Calculated properties

B3LYP-D4/C-PCM with no outer waters run on [Ti(C2H3O3)(OH)(H2O)4]²⁺(aq), octahedral, singlet, ligand bound by 1 alcohol O, protonated at carboxyl O; ligand, in any protonation state: glycolate finished: d(Ti–O, ligand alcohol) = 1.765 angstrom, titanium–hydroxide bond length = 1.785 angstrom, shortest bond distance between titanium and an aqua ligand = 2.044 angstrom, longest Ti–water bond distance = 2.140 angstrom